First-principles data

tetragonal TiHfGe2O8 (#82), +0.8% biaxial strain in the (001) plane
functional: rSCAN
average volume per atom: 10.0 A^3/atom

Ag3Bi2 (C2/m)
functional: HSE06 hybrid DFT
density of states within about 0.2 eV of the Fermi energy: 0.329 states/eV per atom

hexagonal Ge3SiC4 (#187)
functional: r2SCAN+rVV10
a-axis lattice constant: 3.183 Å
unit cell dimension c: 13.74 Å
crystal density: 4.050 g/cm³
mean distance to the closest neighbouring atom: 1.838 Å

orthorhombic diantimony trioxide (#56)
functional: GGA-PBEsol
d_max from Sb to its first coordination shell: 2.064 Å